{"compound": "Sc2Ta2W3Re2(10-13) surface", "space_group": "#164", "method": "r2SCAN+rVV10", "surface energy per unit area [J m⁻²]": 2.68}
{"compound": "Ti2Fe4AlSb", "space_group": "#123", "method": "hybrid DFT (HSE06)", "calculated VBM–CBM gap [eV]": 1.83}
{"compound": "Si2ON2(110) surface", "space_group": "#60", "method": "DFT (r2SCAN)", "E_vac − E_VBM [eV]": 6.92}
{"compound": "SrFeIr3In2Ge4", "space_group": "#8", "method": "DFT (r2SCAN)", "net magnetization [μB per atom]": 0.00}
{"compound": "Ca2Ge7O16", "space_group": "#117", "method": "hybrid DFT (HSE06)", "calculated VBM–CBM gap [eV]": 5.06, "experimental value": "optical gap 5.5 eV (powder, diffuse reflectance)"}
{"compound": "Sr2TaO4", "space_group": "I4/mmm", "system": "(001) surface", "method": "DFT (r2SCAN)", "WF [eV]": 2.60}
{"compound": "Y2O2(CO3)", "space_group": "#15", "method": "r2SCAN+D4", "G [GPa]": 67, "Young's modulus E [GPa]": 175}
{"compound": "TiTc", "space_group": "#221", "method": "DFT (r2SCAN)", "net magnetization [μB per atom]": 0.00}
{"compound": "LiMg5NbO8", "space_group": "#71", "method": "hybrid DFT (HSE06)", "calculated lowest direct bandgap [eV]": 5.46, "density ρ [g/cm^3]": 3.77, "decomposition energy (negative if stable) [meV/atom]": 70}
{"compound": "BaZnO2", "space_group": "#152", "system": "face: (0 1 2), rich: Ba", "method": "DFT (r2SCAN)", "minimum surface energy among (012) terminations at the Ba-rich end of the chemical potential range [J m⁻²]": 0.84}
{"compound": "InBF4", "space_group": "Pnma", "method": "DD-RSH-CAM with spin-orbit coupling", "calculated DD-RSH-CAM minimum direct gap minus fundamental gap [eV]": 0.02}
{"compound": "Ti(SO4)(OH)2", "space_group": "#2", "method": "DFT (r2SCAN)", "cell volume per atom [Å3/atom]": 12.2}
{"compound": "RbIn3Ga2O8", "space_group": "#166", "method": "DFT (r2SCAN)", "density ρ [g/cm^3]": 6.55, "atomisation energy per atom [eV/atom]": 4.48}
{"compound": "LaLu2O3N", "space_group": "#62", "method": "DFT (r2SCAN)", "density ρ [g/cm^3]": 9.57, "atomisation energy per atom [eV/atom]": 6.91}
{"compound": "Th2SnO5", "space_group": "P-3m1", "method": "DFT (r2SCAN)", "ΔH_f [eV/atom]": -3.43}
{"compound": "MgMn3Au2Te12", "space_group": "#4", "method": "DFT (r2SCAN)", "bulk modulus B [GPa]": 44}
{"compound": "MgCd3S4", "space_group": "#215", "method": "r2SCAN+rVV10", "density ρ [g/cm^3]": 4.18, "decomposition energy (negative if stable) [meV/atom]": 17, "atomisation energy per atom [eV/atom]": 3.25}
{"compound": "CsCuU2V2O12", "space_group": "#7", "method": "DFT (r2SCAN)", "cell volume per atom [Å3/atom]": 17.1}
{"compound": "TaW2Mo(211) surface", "space_group": "#225", "method": "DFT (r2SCAN)", "WF [eV]": 4.11}
{"compound": "LiIr2Te4", "space_group": "P-3m1", "method": "r2SCAN+rVV10", "cell volume per atom [Å3/atom]": 22.5}
{"compound": "Sr3PoO6", "space_group": "#14", "system": "element: O", "method": "DFT (r2SCAN)", "surface oxygen vacancy formation energy [eV]": 0.82}
{"compound": "BaCuInS3(131) surface", "space_group": "#63", "method": "r2SCAN+rVV10", "surface energy per unit area [J m⁻²]": 0.66}
{"compound": "ZrCuH", "space_group": "P4/nmm", "system": "(113) surface", "method": "DFT (r2SCAN)", "surface energy per unit area [J m⁻²]": 2.00}
{"compound": "HfMn6Sn6", "space_group": "#191", "method": "DFT (r2SCAN)", "density ρ [g/cm^3]": 8.34, "atomisation energy per atom [eV/atom]": 3.58, "DOS(E_F) [per eV per atom]": 0.769}
{"compound": "KThPt4", "space_group": "#216", "method": "DFT (r2SCAN)", "cell volume per atom [Å3/atom]": 19.4}
{"compound": "K2O2", "space_group": "#64", "method": "DFT (r2SCAN)", "density ρ [g/cm^3]": 2.44, "atomisation energy per atom [eV/atom]": 3.03, "experimental value": "density 2.4 g/cm³"}
{"compound": "NaGaO2", "space_group": "#62", "method": "r2SCAN+rVV10", "G [GPa]": 41, "Young's modulus E [GPa]": 106}
{"compound": "LiMg2Al2PTe4", "space_group": "P21/c", "method": "DFT (r2SCAN)", "net magnetization [μB per atom]": 0.00}
{"compound": "Ti3Cu4Sn4", "space_group": "#121", "method": "DFT (r2SCAN)", "ΔH_f [eV/atom]": -0.17}
{"compound": "Bi2W3O12", "space_group": "#15", "method": "hybrid DFT (HSE06)", "calculated lowest direct bandgap [eV]": 4.39, "density ρ [g/cm^3]": 7.71, "decomposition energy (negative if stable) [meV/atom]": 21}
{"compound": "Cu15Sn16I", "space_group": "#166", "method": "r2SCAN+rVV10, with faces that a learned potential relaxed and DFT didn't", "nanoparticle formation energy ΔE_f at a size of 5 nm, using slab models relaxed only with a machine-learned interatomic potential [eV/atom]": 0.114}
{"compound": "YAg8Mn7F48", "space_group": "#1", "method": "r2SCAN+U", "remark": "the magnetic order is undecided", "largest site-resolved magnetic moment [μ_B]": 2.47, "net magnetization [T]": 0.17, "Fermi-level spin polarization magnitude [%]": 100, "lowest energy among non-FM spin configurations, referenced to FM [meV per magnetic atom]": -14.6}